DFT results

* tetragonal Sc₁₂GaAl₃ [#123], Mn-on-Sc substitution (MnSc) (site 3 of 5), 1 out of 24: PBEsol lattice constant a 4.350 angstrom, cell parameter along the c axis 17.23 angstrom, ⟨d⟩ from the doped site to its 12 NNs 2.976 angstrom, lattice volume change on a per-atom basis -1.763 %